{"compound": "GaAs0.9375P0.0625/In0.25Ga0.75P heterostructure (substrate: Al0.375Ga0.625P(110))", "method": "HSE06 + SOC", "conduction-band edge of In0.25Ga0.75P above that of GaAs0.9375P0.0625 [eV]": 0.0593, "valence-band edge of GaAs0.9375P0.0625 above that of In0.25Ga0.75P [eV]": 0.561, "calculated band gap Eg of GaAs0.9375P0.0625 [eV]": 1.23, "calculated band gap Eg of In0.25Ga0.75P [eV]": 1.85}
{"compound": "Rb2P3(011) on top of GdInO3(10-10)", "method": "r2SCAN+rVV10", "W_sep [J m-2]": 0.609, "shortest film–substrate distance [Å]": 2.58, "potential step due to the interface dipole [eV]": -0.971}
{"compound": "SnSe2 on PdS2", "method": "r2SCAN+rVV10 with HSE06 band edges", "conduction-band edge of SnSe2 above that of PdS2 [eV]": -1.03}
{"compound": "Al(111)/Mg2PN3(100) Schottky contact, coincidence cell 2", "method": "r2SCAN+rVV10 with HSE06 band edges", "remark": "this method failed a lab check: a barrier's change between two metals on one substrate", "n-SBH [eV]": 1.99, "p-SBH [eV]": 3.16}
{"compound": "BAs(111)A on top of trigonal Pr2O3(0001), coincidence cell 2", "method": "r2SCAN+rVV10", "W_sep [J m-2]": 1.91, "shortest film–substrate distance [Å]": 1.43, "potential step due to the interface dipole [eV]": 0.601}
{"compound": "Hg2GeSe4(001) covered by InP(100)", "method": "r2SCAN+rVV10 with HSE06 band edges", "valence-band edge of InP above that of Hg2GeSe4 [eV]": 1.12, "conduction-band edge of InP above that of Hg2GeSe4 [eV]": 1.38}
{"compound": "Pm-3m FeCo(110) on R-3c LaCuO3(10-14)", "method": "r2SCAN+rVV10", "W_sep [J m-2]": 3.68, "shortest film–substrate distance [Å]": 1.98, "CPD [eV]": -0.767}
{"compound": "hexagonal MoTe2(0001) covered by Li3N(10-10)", "method": "r2SCAN+rVV10 with HSE06 band edges", "valence-band edge of Li3N above that of MoTe2 [eV]": 0.565, "conduction-band edge of Li3N above that of MoTe2 [eV]": 1.36}
{"compound": "CaAgP(10-10) covered by CaSe(100)", "method": "r2SCAN+rVV10 with HSE06 band edges", "valence-band edge of CaSe above that of CaAgP [eV]": -2.23, "conduction-band edge of CaSe above that of CaAgP [eV]": 0.479}
{"compound": "KTaO3/KNb0.75Sb0.25O3 on KNb0.75Sb0.25O3(001)", "method": "a dielectric-dependent hybrid + SOC", "valence-band edge of KTaO3 above that of KNb0.75Sb0.25O3 [eV]": -0.00157, "calculated band gap Eg of KTaO3 [eV]": 3.78, "calculated band gap Eg of KNb0.75Sb0.25O3 [eV]": 3.20}
{"compound": "Nb3Pt(111)/V2O5(001) Schottky contact", "method": "r2SCAN+rVV10 with HSE06 band edges", "remark": "this method failed a lab check: a barrier's change between two metals on one substrate", "n-SBH [eV]": 0.243, "p-SBH [eV]": 2.59}
{"compound": "Nb3W on an amorphous HfO2 substrate", "method": "r2SCAN with HSE06 band edges", "remark": "a learned potential made the glass; doubtful", "p-SBH [eV]": 4.09}
{"compound": "I-42m Cu2ZnGeSe4(101) on P-3m1 HfSe2(0001)", "method": "r2SCAN+rVV10", "W_sep [J m-2]": 0.223, "shortest film–substrate distance [Å]": 3.41, "potential step due to the interface dipole [eV]": -0.120}
{"compound": "P63/mmc Hf(10-10) on Pmc21 AlGaN2(010) [wurtzite (10-10)]", "method": "r2SCAN+rVV10", "shortest film–substrate distance [Å]": 2.02, "potential step due to the interface dipole [eV]": -0.494}
{"compound": "P63/mmc Zr(0001) on I-42d CuAlSe2(101)", "method": "r2SCAN+rVV10", "remark": "this method failed a lab check: work of separation", "W_sep [J m-2]": 2.22}
{"compound": "MgSe(100) on top of Cu2ZnSnS4(001), coincidence cell 2", "method": "r2SCAN+rVV10", "W_sep [J m-2]": 0.893, "shortest film–substrate distance [Å]": 2.43}